Formula; Space group; Method; Remark; Formation enthalpy [eV atom⁻¹]
HfTiSn; I4mm; PBEsol; -; -0.4
Sr5Ca3Ru2N8; P1; HSE06; -; -0.5
Nb4TiCN4; P-6m2; r²SCAN-L; -; -1.2
Pd3PtAg2S6; P-3m1; MACE-MPA-0 (machine-learned potential); -; -0.3
Ta2Mo2CN3; Pmm2; OFR2; doubtful: it includes the strain energy of another functional's geometry; -0.8
WB2 (tungsten diboride); R-3m; MACE-MPA-0 (machine-learned potential); -; -0.4
BaCa2Mg; P4/mmm; HSE06; -; 0.0
Pb3Se2Te; P21/m; TPSS; doubtful: it includes the strain energy of another functional's geometry; -0.5